1. TaVN (space group P3m1): PBE theoretical density 11.19 g cm⁻³, mean nearest-neighbour distance 2.072 Å, a-axis lattice constant 3.012 Å, c-axis length 4.644 Å, V-site bond length averaged over the 3 nearest neighbours 2.028 Å
2. W2MoS4Se2 (space group P3m1, #156), under uniaxial strain of +2% in the [0001] direction: PBE+D3(BJ) directional harmonic mean hole mass ⟨1/mh*⟩⁻¹ 0.815 m₀, E_strain 1.008 meV atom⁻¹, uniaxial stress (tension positive) 0.991 GPa